Compound	Case	Method	Remark	Arrhenius activation energy of desorption of the gaseous product (250 °C) [eV]	Log10 of the rate constant of desorption of the gaseous product in s⁻¹ (250 °C)
amorphous SiO2 with 4.1 OH/nm²	reaction O-H* + HfCl4 → O-HfCl3* + HCl, lateral cell area 1.45 nm², under 10 Pa of gas	transition-state theory on rev-vdW-DF2//r2SCAN+rVV10	not checked against measurements; one patch of a glass that a learned potential made; the slab has a lower form	0.32	12.6